Relaxed structures from a DFT study of the aqueous cleavage of the Si-H bond of Si(SiH3)3-H (a cluster model of silicon) by water; 4 further explicit waters

They can include metastable forms and fragments. Learned potentials proposed many of the starting structures.

The reactants' complex (20 H, 5 O and 4 Si atoms, singlet), relaxed in B3LYP-D4 in a continuum of water:
29
pbc="F F F"
Si -0.996 -1.634 -2.133
Si -0.912 0.441 -1.043
Si -2.869 0.743 0.213
Si -0.704 2.155 -2.631
H 0.264 0.48 -0.14
O -0.114 0.627 2.829
O 3.106 0.036 -0.174
O 1.819 -2.339 0.247
O -0.27 -1.952 1.956
O 2.109 1.751 1.707
H -2.109 -1.627 -3.12
H -1.24 -2.738 -1.167
H 0.27 -1.91 -2.861
H -4.045 0.775 -0.697
H -2.83 2.023 0.969
H -3.058 -0.372 1.178
H -0.659 3.487 -1.971
H -1.865 2.132 -3.56
H 0.539 1.986 -3.43
H -0.192 -0.313 2.524
H -0.079 0.577 3.796
H 2.84 0.395 -1.035
H 2.744 0.675 0.492
H 2.298 -1.485 0.086
H 2.483 -2.933 0.627
H 0.474 -2.105 1.318
H -1.078 -2.123 1.45
H 1.322 1.344 2.151
H 2.751 1.904 2.417

The products' complex (20 H, 5 O and 4 Si atoms, singlet), relaxed in B3LYP-D4 in a continuum of water:
29
pbc="F F F"
Si 2.242 0.022 -2.349
Si 0.213 0.459 -1.249
Si -1.391 1.195 -2.809
Si 0.537 2.175 0.332
H -3.598 -1.721 -1.937
O 1.685 -0.637 3.081
O 1.605 -2.35 0.954
O -2.234 -0.781 1.224
O -0.256 -0.971 -0.514
O -0.928 0.063 3.441
H 3.283 -0.419 -1.381
H 2.077 -1.04 -3.377
H 2.711 1.264 -3.02
H -0.905 2.446 -3.451
H -2.691 1.484 -2.145
H -1.624 0.18 -3.872
H -0.702 2.419 1.118
H 0.894 3.432 -0.38
H 1.635 1.847 1.28
H -2.925 -1.673 -1.587
H 2.171 0.153 2.801
H 2.423 -2.376 0.435
H 1.716 -1.247 2.301
H -2.854 -0.082 0.968
H -1.8 -0.456 2.058
H -1.033 -0.915 0.119
H 0.947 -1.898 0.371
H -1.222 -0.379 4.251
H 0.025 -0.194 3.336

An intermediate (20 H, 5 O and 4 Si atoms, singlet), relaxed in B3LYP-D4 in a continuum of water:
29
pbc="F F F"
Si 0.493 0.666 -1.494
Si 0.887 1.401 0.695
Si 2.605 0.284 1.831
Si 2.683 2.935 -0.259
H 0.297 2.653 1.266
O -2.256 -2.56 -2.768
O -0.483 -2.232 1.026
O -0.537 0.393 1.399
O -2.688 -2.146 -0.238
O -2.864 0.366 0.116
H -0.094 1.763 -2.317
H -0.401 -0.515 -1.676
H 1.799 0.316 -2.124
H 3.491 -0.386 0.836
H 3.469 1.23 2.597
H 2.178 -0.771 2.799
H 3.176 3.915 0.774
H 3.962 2.373 -0.824
H 2.211 3.842 -1.367
H -1.457 -2.063 -3.012
H -2.05 -3.485 -2.982
H -1.798 -2.292 0.274
H -0.443 -1.251 1.24
H -0.704 0.594 2.334
H -0.511 -2.69 1.881
H -2.515 -2.33 -1.222
H -2.863 -1.13 -0.132
H -2.012 0.466 0.64
H -3.577 0.655 0.706
